Calculations on a C atom (bonded to 3 H and O; one of 5 alike) of intact adsorbed Ta(OMe)5 on SiO2(101) (α-cristobalite, single SiOH: 4.9 nm⁻²) (θ = 0.61 nm⁻²) with r²SCAN ΔSCF on r²SCAN+rVV10 geometries (remark: its lab check passed, but had no case like this) yield a core-level C 1s binding energy (from the vacuum level of the adsorbate-free surface, calibrated to one measured line) of 291.59 eV.
With r²SCAN ΔSCF on r²SCAN+rVV10 geometries, we obtain for a C atom (bonded to 3 H and N; C-N 1.46 Å) of intact adsorbed Sn(NMe2)4 on clean m-HfO2(-111) (θ = 0.76 nm⁻²) (remark: its lab check passed, but had no case like this) a core-level C 1s binding energy (from the vacuum level of the adsorbate-free surface, calibrated to one measured line) of 290.86 eV.